With r2SCAN+rVV10, we obtain for Ca2Ag2ZnNi7 (Pm) a formation energy from the elements of -0.05 eV per atom.

With PBEsol, we obtain for Sc3Sb2Te (P-3m1) a formation energy from the elements of -1.08 eV per atom.

With MACE-MPA-0 (machine-learned potential), we obtain for BeHg2Se2Te (P3m1) a formation energy from the elements of -0.27 eV per atom.

Calculations on PtPdZnGa (P4mm) with r2SCAN+SOC yield a formation energy from the elements of -0.57 eV per atom.

With PBEsol, we obtain for Zn3Lu4Ga (P4/mmm) a formation energy from the elements of -0.40 eV per atom.

Experimentally, V3Sn (Pm-3n) has a formation enthalpy of -66.9 kJ/mol (cubic, 298 K). With HSE06, we obtain for A15 V3Sn a formation energy from the elements of -0.15 eV per atom.

With RPA@r2SCAN, we obtain for MgHgO2 (Pmmn) a formation energy from the elements of -1.56 eV per atom.

Calculations on MoAg2 (Cmcm) with PBEsol yield a formation energy from the elements of 0.55 eV per atom.

With rev-vdW-DF2, we obtain for As4S3 (R-3m) a formation energy from the elements of -0.14 eV per atom.

With r2SCAN-L, we obtain for NiAg2CuAl4 (P3m1) a formation energy from the elements of -0.15 eV per atom.

With MACE-MPA-0 (machine-learned potential), we obtain for Y5FeAg4 (P4/mmm) a formation energy from the elements of -0.24 eV per atom.

Calculations on NaBaTeF (P4/nmm) with rSCAN (remark: doubtful: it includes the strain energy of another functional's geometry) yield a formation energy from the elements of -2.48 eV per atom.

With r2SCAN+rVV10, we obtain for Sn2NbSe3Te3 (P3m1) a formation energy from the elements of -0.38 eV per atom.

With PET-OMAD-S (machine-learned potential), we obtain for TaAg3Al2 (P63/mmc) a formation energy from the elements of 0.03 eV per atom.

With LDA, we obtain for Zn4SbP3Br4 (Cm) (remark: doubtful: it includes the strain energy of another functional's geometry) a formation energy from the elements of -0.62 eV per atom.

Calculations on Gd2YMn4Sn4 (Immm) with HSE06 (remark: not the ground state; doubtful: it includes the strain energy of another functional's geometry) yield a formation energy from the elements of -0.36 eV per atom.

Calculations on CsPCl6 (F-43m) with r2SCAN yield a formation energy from the elements of -1.13 eV per atom.

Calculations on CsGaCl3 (Pm-3m) (started as Pm-3m) with SevenNet-0 (machine-learned potential) yield a formation energy from the elements of -1.47 eV per atom.

Calculations on CoZr4N5 (I4/m) (spins ferromagnetic) with r2SCAN+rVV10 (remark: doubtful: it includes the strain energy of another functional's geometry) yield a formation energy from the elements of -1.66 eV per atom.

With rev-vdW-DF2, we obtain for Ir8Li3ZnGe4 (I4/mmm) (remark: doubtful: it includes the strain energy of another functional's geometry) a formation energy from the elements of -0.21 eV per atom.

Calculations on Hf2Pd3Au4 (C2/m) with HSE06 yield a formation energy from the elements of -0.69 eV per atom.

With SOGGA, we obtain for Zn2In2GaGe (P-1) (ordering with P-1 symmetry, 67% of pairs unlike) (remark: doubtful: it includes the strain energy of another functional's geometry) a formation energy from the elements of 0.07 eV per atom.

With r2SCAN+D3(BJ), we obtain for C13H10N4O5 (C2) a formation energy from the elements of -0.18 eV per atom.

Calculations on Ti4N (Cmce) with r2SCAN yield a formation energy from the elements of -0.88 eV per atom.